First-principles data

crystal  symmetry  functional  remark  result
cubic Ba$_4$Cu$_6$F$_{19}$  I23, cubic  r2SCAN+U  -  magnitude of C$_Q$(Cu) 115 MHz; maximum copper nuclear quadrupole resonance (NQR) frequency 58.2 MHz
monoclinic AuTcBr$_6$  C2/m, monoclinic  HSE06  -  computed minimum direct band gap 1.31 eV
tetragonal BaSrIn$_2$  P4/mmm, tetragonal  r²SCAN  -  cell volume per atom 36.0 Å³/atom
monoclinic TlMnCrSe$_3$  P2$_1$/m, monoclinic  r²SCAN  -  Mn spin moment magnitude (with SOC) 3.98 μ_B; Cr spin moment magnitude (with SOC) 2.91 μ_B
Ca5AuZn4  P4/mmm  r²SCAN  -  C$_{abs}$/V of a small sphere in water (400–700 nm) 37 μm²/μm³; C$_{abs}$/V of a small sphere in water (700–1350 nm) 4.6 μm²/μm³
monoclinic Ni$_7$Pt$_5$  P2, monoclinic  r²SCAN  -  computed E$_{gap}$ with SO coupling 0.00 eV
orthorhombic TaCo$_6$Ga$_5$  Cmmm, orthorhombic  r²SCAN  -  5d orbital population per Ta atom (occupied states) 4.1; centroid of the occupied Ta 5d PDOS (E$_F$ = 0) -3.56 eV; 3d orbital population per Co atom (occupied states) 7.9; centroid of the occupied Co 3d PDOS (E$_F$ = 0) -2.26 eV; 4s orbital population per Ga atom (occupied states) 1.1; centroid of the occupied Ga 4s PDOS (E$_F$ = 0) -7.92 eV
Sr3Rh4Al12  P63/mmc  r²SCAN  metallic, and in good metals electrons carry most of the heat  ratio of bulk modulus to shear modulus 1.49; v$_l$ 6.39 km/s; transverse acoustic velocity 3.80 km/s; mean sound speed 4.21 km/s; Debye temperature T$_D$ 481 K; minimal lattice thermal conductivity (k$_{min}$) 1.1 W/mK